Formula, System, Theory, Remark, Result
HfO2 (Pca2₁), "(111) film at +3% biaxial strain, uniform polarization reversal with the polar and spacer layers swapping roles", HSE06 on r2SCAN+rVV10 geometries, "not checked against measurements; may be too low, as this method's own top may lie elsewhere", ferroelectric switching energy barrier 14.9 meV per formula unit
α-cristobalite SiO2(101) with 4.9 single silanols per nm², "etch step (*NH)3SiF + HCl(g) → (*NH)2SiClF + *NH2 (HCl breaking the Si-N back bond; NH in place of three of the site's O neighbours), 1.63 nm² cell", ωB97M-V//r2SCAN+rVV10, r2SCAN+rVV10 missed its lab check on barriers; a higher saddle may lie on the way; the saddle covers only a later part of the step; the saddle covers only part of the step, "Ea,rev (from an intermediate) 0.25 eV"
gas-phase ion-pair formation e⁻ + WF5(OSiMe3) → WF4(OSiMe3)⁺ + F⁻ + e⁻, -, ωB97M-V//ωB97X-D3(BJ), not checked against measurements, thermodynamic energy threshold E_thr at 0 K 9.01 eV
otherwise H-terminated Si(001)-(2×1), "reaction GeH3CH3(g) → GeH2CH3* + H* (dissociative adsorption) at the two atoms of one dimer (bare Si and bare Si), 2.36 nm² cell", HSE06-D3(BJ)//r2SCAN+rVV10 with a CCSD(T) cluster correction, r2SCAN+rVV10 missed its lab check on barriers, activation energy from the adsorbed state 0.38 eV; transition state energy with respect to the isolated reactants -0.07 eV; activation energy for the back reaction 2.52 eV